## BeTe [P63mc]
r²SCAN+rVV10 results
net magnetization: 0.0 μB per atom

## Al9Co2Yb(10-11) surface [P6/mmm], ISPIN = 1
r2SCAN meta-GGA results
surface energy per unit area: 1.4 J m⁻²

## MoAl2O6 [P42/mnm]
Meep, on r²SCAN+U with the gap of HSE06 results
wire-grid polarizer extinction ratio at 248 nm: 19.1 dB
248 nm transmittance as a wire-grid polarizer: 42 %

## TiPt2O6 [P-31m], temperature: 300
r²SCAN+U results
r²SCAN+U Boltzmann transport lattice thermal conductivity κ_lat along [001] at 300 K: 20.84 W m⁻¹ K⁻¹

## AlCoCu2O4(10-10) surface [P-3m1], ISPIN = 1
r2SCAN meta-GGA results
surface energy per unit area: 1.3 J m⁻²

## InNiSc(10-11) surface [P-62m], ISPIN = 1
DFT-LDA results
surface energy per unit area: 1.6 J m⁻²

## MoSiN4 [P-6m2]
r2SCAN meta-GGA results
density ρ: 5.75 g/cm3
energy above the convex hull of competing phases: 568 meV per atom
crystal binding energy relative to isolated atoms: 5.09 eV atom⁻¹

## InBO2 [P-6m2]
r²SCAN+rVV10 results
net magnetization: 0.0 μB per atom

## DyZrB4 [P6/mmm]
phonons alone in r²SCAN, at 300 K results
mean free path of conduction electrons at 300 K with the r2SCAN meta-GGA: 15.2 nm

## Pd4Lu5La2 [I4/mmm]
r2SCAN meta-GGA results
remark: the magnetic order is undecided
net magnetization: 0.1 μB per atom

## AuKO2 [Pmmm]
r2SCAN meta-GGA results
density ρ: 7.01 g/cm3
energy above the convex hull of competing phases: 6 meV per atom
crystal binding energy relative to isolated atoms: 3.40 eV atom⁻¹
measured: density = 7.06 g/cm³ (X-ray powder diffraction)

## Ba2Ca2Zn3As3F5 [R-3m], (0001) surface
r2SCAN meta-GGA results
surface energy per unit area: 0.3 J m⁻²

## In4Zn12MgNa12Ge16(110) surface [I-43m]
r2SCAN meta-GGA results
remark: perhaps lowered by a distortion
surface energy per unit area: 0.3 J m⁻²

## IrCaSi [P4/nmm]
r2SCAN meta-GGA results
net magnetization: 0.0 μB per atom

## ordered TiSe0.5S1.5 [C2/m]
r²SCAN with spin-orbit coupling results
signed inversion gap at the r2SCAN level (positive if normal, negative if inverted): -0.21 eV

## ordered Hf0.25Zr0.5Ti0.25O2 [P-1]
r2SCAN meta-GGA results
V/N: 11 Å3/atom

## AlHf2N MAX phase [P63/mmc]
r2SCAN meta-GGA results
density ρ: 10.57 g/cm3
energy above the convex hull of competing phases: 34 meV per atom
crystal binding energy relative to isolated atoms: 6.45 eV atom⁻¹
DOS(EF): 0.32 per eV per atom

## Sc3Tl3Te2Se4 [C2/m], temperature: 900, bands: hse06, carriers: electrons, doping: 19
phonons at Γ and the response to a field (r²SCAN) results
AMSET input static dielectric constant ε0: 30.8
effective phonon energy for polar optical scattering: 16 meV

## beta-V2O5, temperature: 300
r²SCAN+U+rVV10 results
r²SCAN+U Boltzmann transport lattice thermal conductivity κ_lat along [001] at 300 K: 6.08 W m⁻¹ K⁻¹
measured: V2O5 (Pmmn): thermal conductivity = 4.4 W/(m K) (298 K)

## Tl3GeTe3 [R-3]
optB88-vdW results
density ρ: 6.55 g/cm3
energy above the convex hull of competing phases: 114 meV per atom
measured: Tl3GeTe3 (triclinic, P-1): density = 7.68 g/cm³ (calculated from X-ray cell)

## Au3Sc [I4/mmm]
r2SCAN meta-GGA results
shear modulus of elasticity: 38 GPa
elastic modulus: 104 GPa

## TeO2(001) surface [Pbca]
r²SCAN+rVV10 results
surface energy per unit area: 0.3 J m⁻²

## ZnBPO [R3m], temperature: 300, grain: 20
Boltzmann equation in r²SCAN results
lattice thermal conductivity (κxx + κyy + κzz)/3 at 300 K (r2SCAN, BTE): 28.70 W m⁻¹ K⁻¹
minimum principal component of κph(300 K) from the BTE at the r²SCAN level: 26.65 W m⁻¹ K⁻¹
κL,max/κL,min at 300 K (r2SCAN, BTE): 1.12
mean relative phonon linewidth at 300 K (BTE, r2SCAN): 1.06 %
fractional contribution of intermode tunnelling to κph at T = 300 K from the phonon Boltzmann equation in r2SCAN: 0.57 %
average lattice thermal conductivity at 300 K for a grain size of 20 nm (r2SCAN): 7.4 W m⁻¹ K⁻¹

## SrBa2Te3 [Immm]
evGW0 from r²SCAN results
minimum vertical QP gap in eigenvalue-only self-consistent GW with fixed W (evGW0): 3.71 eV